[HSE06 on r2SCAN geometries] a-InGaZnO4 at a low density of 5.24 g/cm³, O atom (bonded to 1 In, 1 Ga and 1 Zn; 3.24 Å from the defect) at interstitial H (charge -1; as a hydroxyl; nearest metals Ga at 2.5 Å, In at 2.8 Å, Zn at 3.1 Å, Ga at 3.2 Å and Zn at 5.4 Å) (remark: such values missed their lab check; a learned potential made the glass; it may ionize in a larger cell; metals trap two of the electrons, and in HSE06 such forms are almost never as stable as charge +1; includes a lasting rearrangement of the glass; the sign means little, as η is near 1): electric quadrupole coupling constant C_Q of the O-17 nucleus = -4.50 MHz